With PBEsol, we obtain for LiFeO6Cl in P312 a lowest optical phonon at the zone centre (negative if imaginary) of -82.18 cm⁻¹. With MACE-MPA-0 (machine-learned potential), we obtain for orthorhombic NiGe in Pnma (-3% biaxial strain in the (001) plane, other dimensions held) a lowest optical phonon at the zone centre (negative if imaginary) of 100.7 cm⁻¹. Calculations on CoPtSi in F-43m with LDA yield a lowest optical phonon at the zone centre (negative if imaginary) of 237.8 cm⁻¹. With rVV10, we obtain for VS2 in R-3m (+1.6% biaxial strain parallel to (0001), zero out-of-plane strain) a lowest optical phonon at the zone centre (negative if imaginary) of 151.9 cm⁻¹. With PBEsol, we obtain for rhombohedral CdSnO3 ((10-10) in-plane biaxial strain of -2.4%) a lowest optical phonon at the zone centre (negative if imaginary) of 106.2 cm⁻¹. Calculations on HOF in P212121 (at 3 GPa) with MACE-MPA-0+D3(BJ) (machine-learned potential) (remark: doubtful: it relaxed to a cell whose proportions differ from the given one's by over 8%) yield a lowest optical phonon at the zone centre (negative if imaginary) of 106.0 cm⁻¹. Calculations on LaInSeS in Pm with MACE-MPA-0 (machine-learned potential) yield a lowest optical phonon at the zone centre (negative if imaginary) of 41.44 cm⁻¹. With r2SCAN+rVV10, we obtain for GeVTe3 in R-3 a lowest optical phonon at the zone centre (negative if imaginary) of 24.74 cm⁻¹. With BEEF-vdW, we obtain for tungstenite (WS2) in P63/mmc (shear strain of +1.12% between the [11-20] and [0001] directions) a lowest optical phonon at the zone centre (negative if imaginary) of 15.47 cm⁻¹. With r2SCAN, we obtain for ScCuSnS3 in P21/m (lattice fixed to that of YCuSnS3) a lowest optical phonon at the zone centre (negative if imaginary) of 53.97 cm⁻¹. With HSE06, we obtain for LaNb2Ru3 in P4/mmm a lowest optical phonon at the zone centre (negative if imaginary) of 62.54 cm⁻¹. Calculations on VMnF6 in R-3 with PBEsol (remark: not the ground state) yield a lowest optical phonon at the zone centre (negative if imaginary) of 62.85 cm⁻¹. Calculations on W2GaC in P63/mmc with MACE-MPA-0 (machine-learned potential) yield a lowest optical phonon at the zone centre (negative if imaginary) of 52.45 cm⁻¹. With PBEsol, we obtain for CaScPt2Al in I-4m2 a lowest optical phonon at the zone centre (negative if imaginary) of 91.29 cm⁻¹, a resistivity from phonons at 300 K (in the basal plane) of 22.72 μΩ cm, a resistivity from phonons at 300 K (along c) of 21.26 μΩ cm, an electron-phonon coupling constant λ of 0.300 and an electrons' mean free path at 300 K of 7.603 nm. Calculations on PbLaS2F in P4/nmm with HSE06 yield a lowest optical phonon at the zone centre (negative if imaginary) of -38.24 cm⁻¹. Calculations on chalcopyrite MgSiAs2 in I-42d (-3% biaxial strain in the (110) plane) with r2SCAN yield a lowest optical phonon at the zone centre (negative if imaginary) of 79.31 cm⁻¹, a mean lattice thermal conductivity at 300 K of 16.74 W/(m K), a lattice thermal conductivity across the c axis at 300 K of 17.20 W/(m K), a lattice thermal conductivity along the c axis at 300 K of 15.84 W/(m K) and a mean lattice thermal conductivity at 300 K with a single isotope of each element of 16.95 W/(m K).